{"formula": "Zr2IrPtGeSb", "sg": "Pmm2", "xc": "r2SCAN", "incompressibility [GPa]": 157}
{"formula": "Si2O3I2", "sg": "C2", "xc": "HSE06", "calculated E_gap [eV]": 5.32}